According to PET-OMat-S (machine-learned potential), As1 Ga2 In1 P2 in I-4m2, tetragonal has a formation enthalpy of -0.31 eV atom⁻¹.

At the BEEF-vdW level, Hf1 S4 V1 in P2/m, monoclinic (remark: doubtful: it relaxed to a cell whose proportions differ from the given one's by over 8%) shows a formation enthalpy of -1.20 eV atom⁻¹.

According to GGA-PBEsol, As1 Ga6 N1 P4 in R3, rhombohedral has a formation enthalpy of -0.33 eV atom⁻¹.

At the AM05 level, In1 Pd1 Sr1 Zn2 in Imm2, orthorhombic shows a formation enthalpy of -0.34 eV atom⁻¹.

At the HSE level, Cs3 F5 K1 Rb1 in Cm, monoclinic shows a formation enthalpy of -2.71 eV atom⁻¹.

According to r²SCAN, Ti3N2O3 in Cmcm has a formation enthalpy of -2.61 eV atom⁻¹.

At the MACE-MPA-0 (machine-learned potential) level, Ba3OS2 in P-3m1 shows a formation enthalpy of -2.17 eV atom⁻¹.

According to PET-MAD-S 1.6 (machine-learned potential), Mo3Al2 in P4/mbm has a formation enthalpy of 0.01 eV atom⁻¹.

According to vdW-DF2, ordered AlAs0.2Sb0.8 in R3m, rhombohedral (remark: doubtful: it includes the strain energy of another functional's geometry) has a formation enthalpy of -0.36 eV atom⁻¹.

According to r²SCAN, Zr2AuZn in P4/mmm has a formation enthalpy of -0.40 eV atom⁻¹.

At the HSE level, Sr2BeSb2 in Cmc21 shows a formation enthalpy of -0.82 eV atom⁻¹.

At the GGA-PBEsol level, InGaAl2P3Sb in Cm shows a formation enthalpy of -0.32 eV atom⁻¹.

According to vdW-DF2, Al1 Ba2 in I4/mmm, tetragonal has a formation enthalpy of -0.18 eV atom⁻¹.

At the PET-OMAD-S (machine-learned potential) level, ordered Hf0.25Ti0.75 in P4/mmm, tetragonal shows a formation enthalpy of 0.08 eV atom⁻¹.

At the PET-OMAD-S (machine-learned potential) level, Ge4 Si3 Zr1 in R3m, rhombohedral shows a formation enthalpy of 0.13 eV atom⁻¹.

At the LDA level, K2O in Pnma (remark: doubtful: it includes the strain energy of another functional's geometry) shows a formation enthalpy of -1.25 eV atom⁻¹. Experimentally, K2O (anti-fluorite, Fm-3m) has a formation enthalpy of -86.4 kcal/mol, or -1.25 eV/atom (298 K).

At the GGA-PBEsol level, Cl2 Ge2 La2 O1 S3 in Pm, monoclinic shows a formation enthalpy of -1.64 eV atom⁻¹.

At the PET-OMAD-S (machine-learned potential) level, NaAgS in P63/mmc shows a formation enthalpy of -0.57 eV atom⁻¹.

At the GGA-PBEsol level, Mn3FeNi2Al6 in Cmmm shows a formation enthalpy of -0.41 eV atom⁻¹.

According to LDA, C2 Ca1 N4 Zn1 in R-3m, rhombohedral (superlattice with 1/1 periodicity) (remark: doubtful: it includes the strain energy of another functional's geometry) has a formation enthalpy of -0.70 eV atom⁻¹.

At the r2SCAN+D4 level, Al2 Cu1 Li1 Se4 in I-4, tetragonal (remark: doubtful: it includes the strain energy of another functional's geometry) shows a formation enthalpy of -0.99 eV atom⁻¹.

At the SevenNet-l3i5 (machine-learned potential) level, Al1 B1 N4 Sc2 in P3m1, trigonal shows a formation enthalpy of -1.10 eV atom⁻¹.

At the SCAN level, Ag1 Mg4 Zr1 in P4/mmm, tetragonal shows a formation enthalpy of -0.11 eV atom⁻¹.

According to MS2, BaScCu2Ge2 in P-3m1 (remark: doubtful: it includes the strain energy of another functional's geometry) has a formation enthalpy of -0.58 eV atom⁻¹.